DFT results

Crystal, Space group, Case, Theory, Nearest H–Ir separation [Å]
Ir, Fm-3m, "Mn-H pair (Mn on Ir's site and interstitial H), 108-site supercell, 4.30 Å apart, sharing 1 host neighbour, H beside 6 Ir", r²SCAN, 1.95